Calculated properties

Sr2Pd2GeP (space group P-6m2) by GGA-PBEsol => net moment 0.00 μB/atom
Ta5Sb4 (space group I4/m) by r²SCAN => net moment 0.00 μB/atom
AgScS2 (space group R-3m) by r²SCAN+rVV10 => net moment 0.00 μB/atom
Ba2Ag3Ge5 (space group Ibam) by r²SCAN => net moment 0.00 μB/atom
GaSn2Br5 (space group P-1) by r²SCAN+rVV10 => net moment 0.00 μB/atom
Zr6PdBi2 (space group P-62m) by r²SCAN => net moment 0.00 μB/atom
PdNb2S6 (space group C2/m) by r²SCAN+rVV10 => net moment 0.00 μB/atom
Li4TaB4 (space group P-3m1) by r²SCAN => net moment 0.00 μB/atom
alpha-YSF (space group P4/nmm) by r²SCAN+rVV10 => net moment 0.00 μB/atom
Ni4BeB4 (space group Immm) by r²SCAN => net moment 0.00 μB/atom
In3AsSe3 (space group P3m1) by r²SCAN+rVV10 => net moment 0.00 μB/atom
MgWO4 (space group C2/m) by r²SCAN => net moment 0.00 μB/atom